First-principles data

Q: What does DFT (r2SCAN) give for Li1 Mo1 N3 Tc1 (P2_1/m, no. 11)?
A: The volume is 10.0 Å^3/atom.

Q: What does DFT (r2SCAN) give for Y$_{2}$Ni$_{4}$GeP$_{3}$ (P$\bar{4}$m2)?
A: The Re(ε) at 633 nm is 5.3 and the ε$_{2}$ at 633 nm is 15.

Q: What does DFT (r2SCAN) give for ZrCoAu (Cmcm)?
A: The compression modulus is 151 GPa.

Q: What does DFT (r2SCAN) give for SrEuO(BO3) (Pnma)?
A: The average net Bader charge per Sr atom is 1.64 e, the average net Bader charge per Eu atom is 2.07 e, the average net Bader charge per B atom is 2.40 e and the average net Bader charge per O atom is -1.53 e.

Task: estimate the DFT (r2SCAN) result for MgIn$_{6}$Ga$_{2}$ (Immm).
Answer: imaginary part of the interband dielectric function at 0.5 eV 192, imaginary part of the interband dielectric function at 0.75 eV 103, imaginary part of the interband dielectric function at 1 eV 65, imaginary part of the interband dielectric function at 1.25 eV 55, imaginary part of the interband dielectric function at 1.5 eV 36 and imaginary part of the interband dielectric function at 2 eV 17

Task: estimate the DFT (r2SCAN) result for Ca2AgAu (P21/m).
Answer: DOS at E$_{F}$ with SOC 0.63 per eV per atom

Task: estimate the DFT (r2SCAN) result for Zr$_{4}$Ru$_{7}$Ge$_{6}$ (Im$\bar{3}$m).
Answer: C$_{abs}$/V of a small sphere in water (400–700 nm) 8.4 μm²/μm³ and C$_{abs}$/V of a small sphere in water (700–1350 nm) 2.8 μm²/μm³

Q: What does DFT (r2SCAN) give for Ba3Mg3Sn8 (Immm)?
A: The mean Bader atomic volume of barium is 30.2 Å3, the mean Bader atomic volume of magnesium is 11.7 Å3 and the mean Bader atomic volume of tin is 40.5 Å3.

Task: estimate the r2SCAN+rVV10 shifted to the HSE06 gap result for NdSBr (P21/c) (remark: 4f levels left out).
Answer: direct absorption onset at α = 1 μm⁻¹ 3.56 eV, theoretical absorption edge offset above E$_{g}$ 0.06 eV, direct absorption onset at α = 10 μm⁻¹ 4.21 eV, direct-transition absorption coefficient α(589 nm) 0.00 per μm and photovoltaic efficiency limit of a 0.5 μm film from direct optical transitions 1.0 %

Q: What does DFT (r2SCAN) give for CdHfGeO$_{5}$ (C2/c)?
A: The EFG V$_{zz}$ (Cd) is 16.6 ×10²¹ V/m², the EFG asymmetry parameter η at the Cd site is 0.79, the EFG V$_{zz}$ (Hf) is -21.7 ×10²¹ V/m², the EFG asymmetry parameter η at the Hf site is 0.64, the Hf quadrupolar coupling constant C$_{Q}$ (absolute value) is 1765 MHz and the highest nuclear quadrupole resonance frequency of hafnium is 362 MHz.

Q: What does r2SCAN+rVV10 give for CaTi$_{4}$Te$_{8}$ (R$\bar{3}$m)?
A: The Ca 3d projected DOS at the Fermi level (states/eV per Ca atom) is 0.061, the Ti 3d projected DOS at the Fermi level (states/eV per Ti atom) is 1.46, the Te 5s projected DOS at the Fermi level (states/eV per Te atom) is 0.007 and the Te 5p projected DOS at the Fermi level (states/eV per Te atom) is 0.14.

Task: estimate the DFT (r2SCAN) result for Rh$_{5}$Cu$_{5}$B$_{2}$ (F$\bar{4}$3m).
Answer: intraband plasma frequency 1.57 eV, RMS Fermi velocity 1.64 ×10⁵ m/s and electrical resistivity times electron MFP 37.1 ×10⁻¹⁶ Ω m²

Q: What does r2SCAN+rVV10 give for C$_{4}$H$_{9}$CuNO$_{3}$ (P2$_{1}$/c)?
A: The average net Bader charge per N atom is -1.13 e, the average net Bader charge per H atom is 0.11 e, the average net Bader charge per Cu atom is 1.18 e, the average net Bader charge per C atom is 0.65 e and the average net Bader charge per O atom is -1.22 e.

Task: estimate the DFT (r2SCAN) result for Mg$_{4}$Pd$_{15}$Te (P4/mmm).
Answer: ħω_p (intraband, unscreened) 3.66 eV, minimum Drude plasma frequency over polarization directions 3.27 eV, −ε′/ε″ (633 nm) 0.25, solar-weighted absorptance of an optically thick sample 34 %, daylight transmittance of a 10 nm film 22 % and hyperbolic bandwidth 0.00 eV

Q: What does r2SCAN+rVV10 give for CsSrPrBr$_{6}$ (P$\bar{3}$1c)?
A: The d$_{NN}$(Pr–Br) is 2.92 Å, the d$_{NN}$(Sr–Br) is 3.03 Å and the d$_{NN}$(Cs–Br) is 3.57 Å.

Q: What does DFT (r2SCAN) give for V$_{4}$Al$_{3}$ (I4/mmm)?
A: The ħω_p (intraband, unscreened) is 3.94 eV, the minimum Drude plasma frequency over polarization directions is 1.95 eV, the lowest plasmon energy ħω_pl is 18.14 eV, the solar-weighted absorptance of an optically thick sample is 44 %, the daylight transmittance of a 10 nm film is 22 % and the hyperbolic bandwidth is 0.00 eV.